First-principles data

[DFT (PBEsol)] O diffusion along the Σ9 (111)/(-1-15)[1-10] asymmetric tilt grain boundary in fcc Cu (remark: the same calculation in r2SCAN missed its lab check): activation energy including any defect formation (along [1-10]) = 0.20 eV, activation energy including any defect formation (along [11-2]) = 1.53 eV, activation energy in the easiest direction minus the bulk's = -0.37 eV, activation energy in the easiest direction minus the bulk's, plus the segregation energy = -1.22 eV
[DFT (r2SCAN)] Zn diffusion along the (11-24)[1-100] symmetric tilt grain boundary in hcp Ru (remark: this method missed its lab check): activation energy including any defect formation (along [1-100]) = 2.96 eV, activation energy including any defect formation (along [22-4-3]) = 2.64 eV, activation energy in the easiest direction minus the bulk's = -2.08 eV, activation energy in the easiest direction minus the bulk's, plus the segregation energy = -2.81 eV